LDA run on Ta2NbCN2 (No. 38) finished: calculated energy band gap = 0.0 eV